DFT results

* intermetallic RhCoCuAl3 (Amm2): HSE06 hybrid DFT electronic DOS in a window of about ±0.2 eV centered on the Fermi energy 0.389 states/eV per atom
* La4HfAs5 (lanthanum hafnium arsenide) (I4), (100)-oriented surface, t_film = 14.1 Å: HISS electronic DOS in a window of about ±0.2 eV centered on the Fermi energy 0.184 states/eV per atom
* CaRuP (calcium ruthenium phosphide) (P4/nmm): r2SCAN meta-GGA electronic DOS in a window of about ±0.2 eV centered on the Fermi energy 0.629 states/eV per atom
* PuRu2Si2 (plutonium ruthenium silicide) (I4/mmm): mBEEF electronic DOS in a window of about ±0.2 eV centered on the Fermi energy 1.428 states/eV per atom, spin polarization P close to the Fermi level 61.71 %, max. atomic spin moment m_s 5.204 μ_B
* intermetallic TaMn2Co3(010) slab (Cmmm), t_film = 18.5 Å: DFT (PBEsol) electronic DOS in a window of about ±0.2 eV centered on the Fermi energy 0.609 states/eV per atom, spin polarization P close to the Fermi level 23.31 %, max. atomic spin moment m_s 3.474 μ_B
* intermetallic PtAu5 (Cmmm): OFR2 electronic DOS in a window of about ±0.2 eV centered on the Fermi energy 0.313 states/eV per atom
* FeIr2Rh (Pmm2), (110) surface, 6.5 Å film: r2SCAN meta-GGA (remark: not the ground state) electronic DOS in a window of about ±0.2 eV centered on the Fermi energy 1.032 states/eV per atom, spin polarization P close to the Fermi level -0.46 %, max. atomic spin moment m_s 3.161 μ_B
* ZrVTe4 (zirconium vanadium telluride) (P2/m): r2SCAN+D3(BJ) (remark: doubtful) electronic DOS in a window of about ±0.2 eV centered on the Fermi energy 0.371 states/eV per atom
* intermetallic Co3AgCu3(11-20) slab (R3m), t_film = 3.8 Å: DFT (PBEsol) electronic DOS in a window of about ±0.2 eV centered on the Fermi energy 0.773 states/eV per atom, max. atomic spin moment m_s 1.917 μ_B
* ZnMoN2 (zinc molybdenum nitride) (P63mc): DFT (PBEsol) electronic DOS in a window of about ±0.2 eV centered on the Fermi energy 0.036 states/eV per atom
* ordered InP0.25As0.75(11-20) slab (R-3m), t_film = 5.9 Å: DFT (PBEsol) electronic DOS in a window of about ±0.2 eV centered on the Fermi energy 0.753 states/eV per atom
* Cr (Pm-3n), (001) surface, 6.2 Å film: r2SCAN meta-GGA electronic DOS in a window of about ±0.2 eV centered on the Fermi energy 1.079 states/eV per atom